{"compound": "a-SiO2 (4.1 OH/nm²)", "system": "(cyclopentadienyl)tris(dimethylamido)hafnium adsorbed on a full inhibitor layer of benzotriazole (bound by benzotriazole + OH* → C6H4N3* + H2O; 2.1 per nm²), supercell area 1.45 nm², p_gas = 10 Pa", "method": "transition-state theory on HSE06-D3(BJ)//r2SCAN+rVV10", "remark": "not checked against measurements; one patch of a glass that a learned potential made; the slab has a lower form; with estimated vibrations", "lg θ_eq for molecular adsorption at 250 °C, with no reactions considered": -5.7}
{"compound": "NH2/NH-terminated amorphous Si3N4 (4.3 NH2/nm², 4.3 NH/nm²)", "system": "Si3H8 adsorbed, supercell area 1.16 nm², p_gas = 10 Pa", "method": "transition-state theory on rev-vdW-DF2//r2SCAN+rVV10", "remark": "not checked against measurements; one patch of a glass that a learned potential made; the slab has a lower form", "lg θ_eq for molecular adsorption at 250 °C, with no reactions considered": -8.7}
{"compound": "pristine W(110)", "system": "HfCl4 adsorbed on a full inhibitor layer of butyltrihydroxysilane (bound by Si(nBu)(OH)3 → SiC4H11O3* + ½ H2; 5.4 per nm²), supercell area 1.48 nm², p_gas = 10 Pa", "method": "transition-state theory on rev-vdW-DF2//r2SCAN+rVV10", "remark": "not checked against measurements; with estimated vibrations", "lg θ_eq for molecular adsorption at 250 °C, with no reactions considered": -10.1}
{"compound": "pristine Ru(0001)", "system": "tricarbonyl(2,3-dimethylbutadiene)ruthenium adsorbed on a full inhibitor layer of (dimethylamino)trimethylsilane (bound by SiMe3(NMe2) → SiC5H14N* + ½ H2; 1.9 per nm²), less one molecule per cell,, supercell area 1.57 nm², p_gas = 10 Pa", "method": "transition-state theory on optB88-vdW//r2SCAN+rVV10", "remark": "not checked against measurements; with estimated vibrations", "lg θ_eq for molecular adsorption at 250 °C, with no reactions considered": 0.0}
{"compound": "pristine Cu(111)", "system": "methoxo(methyl)bis(methylcyclopentadienyl)hafnium adsorbed on a full inhibitor layer of ethanol (bound by EtOH → C2H5O* + ½ H2; 4.7 per nm²), supercell area 1.48 nm², p_gas = 10 Pa", "method": "transition-state theory on optB88-vdW//r2SCAN+rVV10", "remark": "not checked against measurements; with estimated vibrations", "lg θ_eq for molecular adsorption at 250 °C, with no reactions considered": -7.6}
{"compound": "a-HfO2 (6.7 OH/nm²)", "system": "C6H6 adsorbed, supercell area 1.19 nm², p_gas = 10 Pa", "method": "transition-state theory on optB88-vdW//r2SCAN+rVV10", "remark": "not checked against measurements; one patch of a glass that a learned potential made", "lg θ_eq for molecular adsorption at 250 °C, with no reactions considered": -4.2}
{"compound": "clean TiN(100)", "system": "MoOCl4 adsorbed on a full inhibitor layer of acetic acid (bound by AcOH → C2H3O2* + ½ H2; 5.6 per nm²), supercell area 1.78 nm², p_gas = 10 Pa", "method": "transition-state theory on r2SCAN+rVV10", "remark": "not checked against measurements; each molecule is taken to wait as the bound ion; the adsorbed precursor is ionized, so this holds only at about one per cell; with estimated vibrations", "lg θ_eq for molecular adsorption at 400 °C, with no reactions considered": 0.0}
{"compound": "a-Al2O3 (7.2 OH/nm²)", "system": "isopropoxodimethylaluminium adsorbed on a full inhibitor layer of acetic acid (bound by AcOH + OH* → C2H3O2* + H2O; 5.4 per nm²), supercell area 1.11 nm², p_gas = 10 Pa", "method": "transition-state theory on HSE06-D3(BJ)//r2SCAN+rVV10", "remark": "not checked against measurements; one patch of a glass that a learned potential made; the reference layer relaxed to a lower form; the slab has a lower form; with estimated vibrations", "lg θ_eq for molecular adsorption at 250 °C, with no reactions considered": -5.3}
{"compound": "hydroxylated (-111) surface of monoclinic ZrO2, with 4.5 bridging OH groups per nm²", "system": "HfCl4 adsorbed on a full inhibitor layer of butanal (bound by butanal + H* → C4H9O*; 3.0 per nm²), less one molecule per cell,, supercell area 1.33 nm², p_gas = 10 Pa", "method": "transition-state theory on optB88-vdW//r2SCAN+rVV10", "remark": "not checked against measurements; with estimated vibrations", "lg θ_eq for molecular adsorption at 250 °C, with no reactions considered": 0.0}
{"compound": "2×1-reconstructed Si(100) with both atoms of each dimer terminated by one H apiece", "system": "bis(2,4-dimethylpentadienyl)ruthenium adsorbed, supercell area 1.18 nm², p_gas = 10 Pa", "method": "transition-state theory on rev-vdW-DF2//r2SCAN+rVV10", "remark": "not checked against measurements; crowded by its periodic images", "lg θ_eq for molecular adsorption at 250 °C, with no reactions considered": -8.7}
{"compound": "pristine Mo(110)", "system": "MoO2Cl2 adsorbed on a full inhibitor layer of benzotriazole (bound by benzotriazole → C6H5N3*; 2.0 per nm²), supercell area 1.54 nm², p_gas = 10 Pa", "method": "transition-state theory on rev-vdW-DF2//r2SCAN+rVV10", "remark": "not checked against measurements; with estimated vibrations", "lg θ_eq for molecular adsorption at 400 °C, with no reactions considered": 0.0}